First-principles data

Within r2SCAN+rVV10, the reaction O-[C3H9Si]* + SiH2I2 → O-SiH2I* + [C3H9Si]I at a full inhibitor layer of (dimethylamino)trimethylsilane (bound by SiMe3(NMe2) + H* → SiC3H9* + C2H7N; 0.7 per nm²) on methylated a-SiO2 (SiOCH model) with 2.8 Si-CH3 and 1.4 OH per nm² (simulation cell cross-section 1.45 nm²) (remark: not checked against measurements; one patch of a glass that a learned potential made; the slab may have a lower form) is found to have a transition-state energy (relative to the separated reactants) of 1.79 eV, an activation barrier (from the adsorbed state) of 2.29 eV, a reaction energy (from the separated reactants to the adsorbed products) of -0.37 eV and a reaction energy (from the separated reactants to the separated products) of 0.02 eV.